DFT results

Calculations on an O atom (neighbours Ga at 1.88 Å (which has 4 O), Ga at 1.92 Å (3 O), Zn at 1.98 Å (4 O), Zn at 2.19 Å (4 O); 2.12 Å from the defect) at an O vacancy (charge 0; the missing O was bonded to 1 In, 1 Ga and 1 Zn; nearest metals Ga at 1.5 Å, Zn at 1.8 Å, In at 1.8 Å, In at 3.4 Å and Zn at 3.4 Å) in non-crystalline InGaZnO4 formed by cooling at 3 kelvin per picosecond with LAK ΔSCF on r2SCAN geometries (remark: not checked against measurements; a learned potential made the glass) yield a ΔBE(O 1s) relative to the O mean in the defect-free film of 0.27 eV.